According to PBE, hcp iron (uniaxially strained by +1.5% along [11-20]) (remark: doubtful) has a lattice constant c of 3.875 Å, a density of 9.047 g/cm³, a mean distance to the nearest neighbour of 2.403 Å, a shortest distance from Fe to its first shell of neighbours of 2.403 Å, a longest distance from Fe to its first shell of neighbours of 2.495 Å and a mean transverse strain of -0.328 %. When unstrained Fe (α, bcc, Im-3m) is measured, the density is 7.87 g/cm³ (298 K).
At the PBE level, Rb2OsCl3Br3 (space group Fmm2) (remark: doubtful: it includes the strain energy of another functional's geometry) shows an energy of formation of -1.11 eV/atom.
According to PBE, GeSc2SeTe3 (space group Imm2) has a mean electron mass of 0.46 m_e.
According to PBE, Cr3Si-type V3Au has a density of states within about 0.2 eV of the Fermi level of 1.756 states/eV per atom.
According to PET-OMat-S (machine-learned potential), InB3N4 (space group P-43m) has a bulk modulus of 254 GPa.
According to MACE-MPA-0 (machine-learned potential), Ir3O8 (space group Cmmm) has a volume of 11.4 Å³/atom.
According to PBE0@PBE, ordered Ge0.25Si0.75O2 (space group P2/m) has a calculated smallest direct gap of 6.272 eV.
At the PET-OMAD-S (machine-learned potential) level, ordered Sn0.25Si0.75 (space group P-4m2) shows a lowest optical phonon at the zone centre (negative if imaginary) of 85.39 cm⁻¹.